Calculated properties

Q: What does transition-state theory on r2SCAN+rVV10 give for the reaction BuCN → C5H8N* + H* (by C-H scission; BuCN = pentanenitrile) on clean W(110) (at a gas pressure of 10 Pa, in a 1.13 nm² simulation cell) (remark: this method missed its lab check on sticking probabilities; assumes that the H is carried off)?
A: The log10 of the net rate per site in s⁻¹ at 150 °C, ignoring competing reactions is 4.3, the log10 of the net rate per site in s⁻¹ at 250 °C, ignoring competing reactions is 4.4, the log10 of the net rate per site in s⁻¹ at 350 °C, ignoring competing reactions is 4.4 and the log10 of the net rate per site in s⁻¹ at 450 °C, ignoring competing reactions is 4.3.

Q: What does HISS give for a Si dangling bond back-bonded to three Si atoms near the Al2O3/Si(001) interface (0.6 Å into the Si from interface 2, the lower (001) face of Si against Al2O3, Fermi level at the VBM of Si, against H2 molecules) (remark: one site in one model; not checked against measurements)?
A: The defect formation energy from the H-passivated site, charge state +1 is 1.14 eV, the defect formation energy from the H-passivated site, charge state 0 is 1.27 eV and the defect formation energy from the H-passivated site, charge state -1 is 2.37 eV.